[RPBE] single Ni atom adsorbed on the Co(0001) surface at a biaxial tensile strain of 1.5%: distance to the nearest Co atom (at the easiest hop's saddle) = 2.27 Å, height above the clean surface's outermost atom (at the easiest hop's saddle) = 1.78 Å, Bader charge (at the easiest hop's saddle) = -0.06 e, magnitude of its Hirshfeld spin moment (at the easiest hop's saddle) = 0.96 μB